Computed values

Q: What does transition-state theory on rev-vdW-DF2//r2SCAN+rVV10 (no better than guessing on published processes) give for the initial uptake of (2,4-dimethylpentadienyl)(ethylcyclopentadienyl)ruthenium after the inhibitor butanal (100 Pa; a full layer wherever it stays) on bare TiN(100) versus amorphous SiO2 with 4.1 OH per nm² (precursor pressure at the surface 10 Pa) (remark: this method missed its lab check on sticking probabilities; first steps on ideal surfaces, not a film's selectivity; one patch of a glass that a learned potential made; the slab has a lower form; this approach missed its lab check on selectivity; uptake on SiO2 is rough; uptake on TiN(100) may be too low)?
A: The log10 of the uptake rate on TiN(100) over that on SiO2 (250 °C) is -55.3 and the log10 of the uptake rate on TiN(100) over that on SiO2 (350 °C) is -47.5.